Calculated properties

hexagonal antiperovskite Ba3NBi by DFT (PBE) → formation energy per atom -0.8 eV atom⁻¹
Hg2CdZnS4 (P3m1), m/n superlattice, m = 1, n = 1 by PET-OMat-S (machine-learned potential) → atomic volume 25 A^3/atom